Compound; Symmetry; Theory; Mean atomic volume [A^3/atom]
MgScTiCSn; Pmmm; BEEF-vdW; 17.1